{"formula": "Cu2MgSiTe4", "sg": "Pmn2_1, No. 31", "xc": "r²SCAN", "me* [m_0]": 0.39}
{"formula": "InAgP2Se6", "sg": "P-31c, No. 163", "xc": "HISS", "me* [m_0]": 0.23}
{"formula": "Al5As3Sb2", "sg": "Imm2", "xc": "PBEsol", "me* [m_0]": 0.33}
{"formula": "ZnSr2O2I2", "sg": "I4/mmm, No. 139", "xc": "HISS+SOC", "me* [m_0]": 0.38}
{"formula": "ordered Al0.5In0.5VO4", "sg": "C2/m, No. 12", "xc": "revTPSS", "remark": "doubtful", "me* [m_0]": 4.52}
{"formula": "CdIn2GeSe4", "sg": "I-42m, No. 121", "xc": "rMS-RPBEl", "remark": "doubtful: the gap is so narrow that the bands may be inverted", "me* [m_0]": 0.40}
{"formula": "SnCdGe2O6", "sg": "C2/c, No. 15", "xc": "r²SCAN", "me* [m_0]": 0.93}
{"formula": "PtSnTiS6", "sg": "Cm, No. 8", "xc": "HSEsol", "remark": "doubtful", "me* [m_0]": 0.70}